Task: estimate the PW91 result for magnesium germanium nitride (R-3m).
Answer: low-frequency dielectric constant 24.2

Q: What does DFT (PBEsol) give for the potassium magnesium zinc fluoride K₂MgZnF₆ (Fm-3m)?
A: The low-frequency dielectric constant is 7.9.